crystal, case, functional, remark, result
"Si₀.₅Ge₀.₅ (001) 2x1, clean, fully strained to Si, in-plane strain −2.0%", "reaction BH3(g) → BH2* + H* (dissociative adsorption) at the two atoms of one dimer (bare Si and bare Si), lateral cell area of 2.36 nm²", RPBE//r2SCAN+rVV10, r2SCAN+rVV10 missed its lab check on barriers; one random arrangement of the alloy, "Ea (relative to the adsorbed state) 0.10 eV; apparent activation energy (TS relative to the separated reactants) -1.44 eV; reverse barrier height Eb,rev 0.05 eV"
α-cristobalite SiO2(101) with 4.9 single silanols per nm², "reaction O-Hf(MeCp)2(OMe)* + H2O → O-Hf(MeCp)2(OH)* + MeOH (co-reactant's ligand exchange; following O-H* + Hf(MeCp)2Me(OMe) → O-Hf(MeCp)2(OMe)* + CH4; the grafted Hf is bonded to one O of the surface), 1.63 nm² cell", HSE06-D3(BJ)//r2SCAN+rVV10, r2SCAN+rVV10 missed its lab check on barriers; a higher saddle may lie on the way, Ea (relative to the adsorbed state) 1.48 eV; apparent activation energy (TS relative to the separated reactants) 0.73 eV; ΔE‡_rev (adsorbed products) 0.77 eV
otherwise clean Ge(001)-2×1 with an in-plane strain of −1.5%, "reaction SiH2* → SiH* + H* (decomposition of an adsorbed fragment; the group's H moves to a surface Ge atom that is two bonds from its site) bridging the two atoms of one dimer (Ge and Ge), lateral cell area of 2.48 nm²", r2SCAN+rVV10, this method missed its lab check on barriers, "activation energy Ea 1.33 eV; reverse barrier height Eb,rev 1.01 eV"
iodine-passivated Si(100)-2×1 surface with one iodine atom on each dimer atom, "etch step (*Si)2(*SiI)SiI + HI(g) → (*Si)(*SiI)SiI2 + *SiH (HI breaking the Si-Si back bond), 1.18 nm² slab model", HSE06-D3(BJ)//r2SCAN+rVV10 with a ωB97M-V cluster correction, r2SCAN+rVV10 missed its lab check on barriers; a lower path may exist; includes the strain of a crowded layer, "forward barrier from the adsorbed state 3.04 eV; E(TS) − E(separated reactants) 2.80 eV; back-reaction barrier 1.72 eV; effective activation energy Ea,eff (greatest rise from any state to any later state) 3.04 eV"
amorphous Si3N4 with 4.3 F and 4.3 NH per nm², "etch step (*N)SiF3 + COF2(g) → *N(COF) + SiF4(g) (COF2 breaking the last Si-N back bond; once the site has reacted with 2 HF), at the Si that starts bonded to F at 1.57, F at 1.58, F at 1.58 and N at 1.67 Å, whose 1.67 Å bond breaks, 1.16 nm² cell", r2SCAN+rVV10, "this method missed its lab check on barriers; its edge-sharing tetrahedra may be unusually reactive; one patch of a glass that a learned potential made; one site of one small amorphous model; the surface is metastable, as it has a lower form", forward barrier from the adsorbed state 2.02 eV; E(TS) − E(separated reactants) 1.55 eV; ΔE‡_rev (adsorbed products → TS) 2.92 eV
bare W(110), "etch step NF3(g) → F (on 1 W) + NF2 (on 1 W) (NF3 breaking its N-F bond), 1.13 nm² cell", r2SCAN+rVV10, not checked against measurements, "activation energy Ea, referenced to the adsorbed state 0.02 eV; energy of the transition state relative to the isolated reactants -0.51 eV; transition-state energy relative to the final state, ETS − EFS 3.66 eV; max_(i<j) (Ej − Ei) along the reaction path 0.02 eV"
amorphous InGaZnO4 with 6.9 OH per nm², "reaction O-H* + Ru(EtCp)2 → O-Ru(EtCp)* + EtCpH (Ru(EtCp)2 = bis(ethylcyclopentadienyl)ruthenium), 1.16 nm² cell", rev-vdW-DF2//r2SCAN+rVV10, r2SCAN+rVV10 missed its lab check on barriers; crowded by its periodic images; one patch of a glass that a learned potential made; the slab has a lower form, activation energy Ea referenced to the adsorbed state 1.79 eV
amorphous SiO₂ network averaging 1/6 OH group per Si atom (model stoichiometry Si₃₆O₇₅H₆), "reaction Si-OH + NH3 → Si-NH2 + H2O of one molecule with one Si-OH bond, one 1.61 Å bond chosen for a low-energy saddle point, first coordination shell 4 O around the attacked Si and 1 H + 1 Si around the leaving O, whose bond angle is 125°", r2SCAN+rVV10, "barely checked against measurements; the glass is a bond-switching model; other bonds change too; probably about 0.2 eV too low, to judge by coupled cluster on molecules; includes the molecule's move from another atom, where it may react more easily", barrier height from the molecule's lowest-energy configuration adjacent to the bond 1.22 eV
β-ZrF4(100), "ligand transfer F* + AlCl2(CH3) → Cl* + AlFCl(CH3), which hands Cl to a top Zr atom (originally bonded to 6 F), 1.54 nm² cell", RPBE//r2SCAN+rVV10, r2SCAN+rVV10 missed its lab check on barriers; a higher saddle may lie on the way, "activation energy Ea, referenced to the adsorbed state 0.04 eV; energy of the transition state relative to the isolated reactants 0.07 eV; barrier for the reverse step, starting from the adsorbed products 0.10 eV; overall barrier including desorption (largest rise from any state to a later one) 0.19 eV"
amorphous HfO2 with 6.7 OH per nm², "reaction MoO2Br2 → MoO2Br* + Br*, 1.19 nm² cell", HSE06-D3(BJ)//r2SCAN+rVV10, r2SCAN+rVV10 missed its lab check on barriers; a lower path may exist; one patch of a glass that a learned potential made; other bonds change too; the saddle may be that of another motion, activation energy Ea referenced to the adsorbed state 0.40 eV; apparent barrier (transition state vs. separated reactants) -1.66 eV
clean ruthenium (0001) surface, "reaction SiMe3(NHSiMe3) → C6H18NSi2* + H* (by C-H scission; SiMe3(NHSiMe3) = hexamethyldisilazane), slab cell with a surface area of 1.01 nm²", RPBE//r2SCAN+rVV10, r2SCAN+rVV10 missed its lab check on barriers, activation energy Ea referenced to the adsorbed state 1.24 eV; apparent barrier (transition state vs. separated reactants) 2.06 eV
bare a-Al₂O₃, "etch step HBr(g) → Br (on 1 Al) + H (on 1 O) (HBr splitting its H-Br bond, starting over Al and O), 1.11 nm² slab model", r2SCAN+rVV10, not checked against measurements; no saddle was found; one patch of a glass that a learned potential made; the barrier from the intact adsorbed state is unknown, activation energy relative to the start of the reaction path 0.00 eV